{"compound": "initially bare amorphous InGaZnO₄ surface at an adsorbed HF coverage of 1.7 nm⁻²", "system": "1.16 nm² cell", "method": "r2SCAN+rVV10", "remark": "a rebuilt layer, which a real surface needn't reach; from a provisional projection; one patch of a glass that a learned potential made", "mean ICOHP in the starting surface of the zinc–oxygen back bonds that remain intact, surface Zn subsequently bonded to 1 added F [eV]": -2.29, "mean ICOHP per intact Zn–O back bond in the modified surface, surface Zn carrying 1 added F [eV]": -2.10}